NbMo2Se6, neutral vacancy on the Se sublattice (next to 3 Mo) in a sheet, cell size N_atoms = 27 by BEEF-vdW (remark: doubtful) => net magnetic moment of the simulation cell (spin only) 0.000 μB, max. atomic spin moment ms 0.000 μB
RbMgBiCl6 (P312), neutral Cl interstitial, cell size N_atoms = 27 by LAK => net magnetic moment of the simulation cell (spin only) 1 μB, max. atomic spin moment ms 0.376 μB